Computed values

monoclinic RbTlCuAuI4 in C2, uniaxial strain ∥ [100]: +1% | PBEsol+D3(BJ) (remark: doubtful: the k-points may have missed a band edge, or a crossing of bands) | calculated E_gap: 2.5 eV
rhombohedral MgGa2HfO6 in R3, uniaxial strain ∥ [11-20]: -1.2% | r²SCAN | average volume per atom: 10 Å³ per atom
orthorhombic AgAl5 in Pmmm | GGA-PBEsol (remark: without LO-TO splitting) | highest optical phonon frequency at Γ: 315 cm-1
monoclinic CoInO4 in P21/c | GGA-PBEsol | average volume per atom: 10 Å³ per atom
tetragonal ScB3N4 in P-4m2, at the lattice parameters of AlB3N4 | GGA-PBEsol | frequency of the lowest Γ-point optical mode (negative values denote imaginary frequencies): -25.33 cm-1
orthorhombic Fe2GaB2 in Cmmm | MACE-MPA-0 (machine-learned potential) | polycrystalline shear modulus in the Voigt-Reuss-Hill approximation: 101.7 GPa | E_Hill: 256.8 GPa | νH: 0.263 | longitudinal sound velocity vl (polycrystalline): 6.487 km/s | polycrystalline transverse sound velocity: 3.680 km/s | θD from elastic constants: 586.1 K
TiNi6P4 in P-6m2 | GGA-PBEsol (remark: without LO-TO splitting) | highest optical phonon frequency at Γ: 448 cm-1
tetragonal BeZnGe2As4 in I-42m | PET-OMAD-S (machine-learned potential) | elastic stiffness c44: 53.86 GPa | νH: 0.247 | longitudinal sound velocity vl (polycrystalline): 4.853 km/s | polycrystalline transverse sound velocity: 2.814 km/s | θD from elastic constants: 337.3 K
rhombohedral Sr2Pd3In in R-3m | HSE | elastic stiffness c33: 141.5 GPa | elastic stiffness c44: 19.56 GPa | νH: 0.324 | longitudinal sound velocity vl (polycrystalline): 3.716 km/s | polycrystalline transverse sound velocity: 1.898 km/s | θD from elastic constants: 225.1 K
tetragonal Sc3Ir2Ga in P4/mmm | HISS | calculated E_gap: 0.0 eV
La5YIn2N2 in I4/mmm | GGA-PBEsol | average volume per atom: 25 Å³ per atom
rhombohedral NiMoO3 in R-3, +1% equibiaxial strain in (0001) | GGA-PBEsol | frequency of the lowest Γ-point optical mode (negative values denote imaginary frequencies): -96.40 cm-1
tetragonal TaMoN in P4/nmm | GGA-PBEsol | bulk modulus K: 329 GPa
rhombohedral BiInS3 in R-3 | GGA-PBEsol | static dielectric constant κ: 30
trigonal Ru2SiGe3 in P3m1 | PET-OMat-S (machine-learned potential) | frequency of the lowest Γ-point optical mode (negative values denote imaginary frequencies): -32.73 cm-1
trigonal Ga2TeS in P-3m1, applied [1-100]–[0001] shear of +4.5% | r2SCAN+D3(BJ) | average nearest-neighbor distance ⟨dNN⟩: 2.460 angstrom | shortest S–neighbor distance in the first coordination shell: 2.408 angstrom | maximum first-shell S–neighbour separation r_max: 2.408 angstrom